crystal & space group & case & theory & remark & result \\
\hline
CrC$_{3}$O$_{6}$ & C2/c & - & r²SCAN+U+rVV10 & - & computed least direct gap 3.47 eV \\
B4C & Cc & (010) surface & r2SCAN meta-GGA & - & surface energy 3.75 J/m² \\
RuLiGe & Cmcm & - & r²SCAN with the coupling to phonons & - & Sommerfeld coefficient γ in r2SCAN 2.56 mJ/(mol K²) \\
Re$_{2}$Ti$_{2}$Ba$_{5}$O$_{13}$ & Cmcm & - & HSE06 hybrid DFT & - & computed band gap 1.20 eV \\
BiAuSr$_{2}$ & Fm-3m & (111) surface & r²SCAN+rVV10 & - & surface energy 0.63 J/m² \\
TaV4CoGa4 & P4/m & - & r2SCAN meta-GGA & - & shear modulus 78 GPa; Young's modulus 198 GPa \\
Ga$_{2}$Co$_{3}$Ge & Cmmm & (100) surface & r2SCAN meta-GGA & - & surface energy 1.35 J/m² \\
Mn2MoIn & Fm-3m & - & GGA-PBEsol & - & bulk modulus 146 GPa \\
AuCuS & Cmcm & - & HSE06 hybrid DFT & - & computed band gap 0.70 eV \\
ordered Hg$_{0.25}$Zn$_{0.75}$Se & I-42m & light: lamp, lifetime: 1, gap: HSE06, bands: semilocal, shift: 0.18 & HSE06, with r²SCAN's spin-orbit correction and a shift set by hand & with an input set by hand & computed band gap in the cell 1.74 eV \\
GaZnAgSe$_{3}$ & Cm & - & r²SCAN+rVV10 & - & bulk modulus 63 GPa \\
TaMgSbO$_{6}$ & Pna2$_{1}$ & - & r²SCAN+rVV10 & - & energy of formation -2.56 eV per atom \\